compound & system & functional & remark & bond dissociation energy at 0 K [eV] \\
\hline
gas-phase dissociation GeMe(CF3) → GeMe + CF3 & - & ωB97M-V//ωB97X-D3(BJ) & not checked against measurements & 2.86 \\
gas-phase dissociation Cu(nacnac)(PH3) → Cu(PH3) + nacnac & nacnac: N,N'-dimethyl-2,4-pentanediiminato & PBE0-D3(BJ)//ωB97X-D3(BJ) & not checked against measurements & 4.06 \\
vapor-phase MnBr(CO)5 splitting into neutral MnBr(CO)4 and CO fragments & - & r2SCAN-D4//ωB97X-D3(BJ) & not checked against measurements & 1.36 \\
dissociation of CrOBr2 into CrBr2 and O in the gas phase & - & PBE0-D3(BJ)//ωB97X-D3(BJ) & not checked against measurements & 4.41 \\
dissociation of TaCl3Br into TaCl2Br and Cl in the gas phase & - & ωB97M-V//ωB97X-D3(BJ) & not checked against measurements; a ground state's spin is unsure & 4.45 \\
the gas-phase dissociation AlH2(OiPr) → AlH2 + OiPr & - & B2GP-PLYP-D3(BJ)//ωB97X-D3(BJ) & not checked against measurements & 5.05 \\
dissociation of MoH2 into MoH and H in the gas phase & - & ωB97M-V//ωB97X-D3(BJ) & not checked against measurements & 2.44 \\
gas-phase dissociation InMe(O2CH) → In(O2CH) + CH3 & - & PBE0-D3(BJ)//ωB97X-D3(BJ) & not checked against measurements & 0.74 \\
dissociation of TeH(NCO) into Te(NCO) and H in the gas phase & - & r2SCAN-D4//ωB97X-D3(BJ) & not checked against measurements & 2.52 \\
the gas-phase dissociation SiF3(OMe) → SiF3 + OCH3 & - & B2GP-PLYP-D3(BJ)//ωB97X-D3(BJ) & not checked against measurements & 5.37 \\
the gas-phase dissociation Si(GeH3)Cl3 → SiCl3 + GeH3 & - & B2GP-PLYP-D3(BJ)//ωB97X-D3(BJ) & not checked against measurements & 3.19 \\
gas-phase dissociation GaMe2(iBu) → GaMe2 + iBu & - & ωB97M-V//ωB97X-D3(BJ) & not checked against measurements & 3.10 \\
dissociation of PbOCl2 into PbCl2 and O in the gas phase & - & B2GP-PLYP-D3(BJ)//ωB97X-D3(BJ) & not checked against measurements & 0.84 \\
gas-phase dissociation Sn(NHMe)(NEtMe) → Sn(NEtMe) + NHMe & - & PBE0-D3(BJ)//ωB97X-D3(BJ) & not checked against measurements & 2.78 \\
gas-phase dissociation Ti(CF3)(OMe)3 → Ti(CF3)(OMe)2 + OCH3 & - & r2SCAN-D4//ωB97X-D3(BJ) & not checked against measurements & 4.20 \\
dissociation of GeCl2(C2H4) into GeCl(C2H4) and Cl in the gas phase & - & B2GP-PLYP-D3(BJ)//ωB97X-D3(BJ) & not checked against measurements & 3.65 \\
gas-phase dissociation GaH(OEt) → Ga(OEt) + H & - & B2GP-PLYP-D3(BJ)//ωB97X-D3(BJ) & not checked against measurements & 0.99 \\
dissociation of RuCl2(CO)2 into RuCl(CO)2 and Cl in the gas phase & - & PBE0-D3(BJ)//ωB97X-D3(BJ) & not checked against measurements & 2.83 \\
gas-phase dissociation AlPhCl → AlPh + Cl & - & PBE0-D3(BJ)//ωB97X-D3(BJ) & not checked against measurements & 3.72 \\
gas-phase dissociation Hf(NEt2) → Hf + NEt2 & - & CCSD(T)//ωB97X-D3(BJ) & not checked against measurements; an atom's spin-orbit lowering may be too small & 3.99 \\
gas-phase dissociation GaCl2(dmae) → GaCl2 + dmae & dmae: 2-dimethylaminoethoxo & ωB97M-V//ωB97X-D3(BJ) & not checked against measurements & 4.77 \\
vapor-phase RuBr2(CO)2 splitting into neutral RuBr2(CO) and CO fragments & - & PBE0-D3(BJ)//ωB97X-D3(BJ) & not checked against measurements & 1.77 \\
the gas-phase dissociation MoOF4 → MoOF3 + F & - & r2SCAN-D4//ωB97X-D3(BJ) & not checked against measurements & 4.76 \\
gas-phase dissociation n-C4F9 → C2F5 + C2F4 & parent molecule: nonafluorobutyl radical & PBE0-D3(BJ)//ωB97X-D3(BJ) & not checked against measurements & 1.48 \\